Simulation summary

crystal & system & functional & remark & BE (positive if bound) vs. 3 separate interstitial H 4.7 Å into a-InGaZnO$_4$, E$_F$ at the a-InGaZnO$_4$ gap centre [eV] \\
\hline
V_GaH_3 near the interface of amorphous Al$_2$O$_3$ on amorphous InGaZnO$_4$ & 2.2 Å into the amorphous InGaZnO4 from interface 1 & hybrid DFT (HSE06) & one site in one model; includes a wider rearrangement of the stack; not checked against measurements & -0.29 \\